DFT results

At the DFT (r2SCAN) level, a Zn atom (bonded to 4 O at 1.95 to 1.98 Å) in a-InGaZnO4 at a low density of 5.24 g/cm³ (sample 8, generated by quenching, no defect introduced) (remark: such values missed their lab check; a learned potential made the glass) shows a zinc-67 quadrupolar coupling C_Q of 16.6 MHz and an EFG tensor asymmetry of 0.74.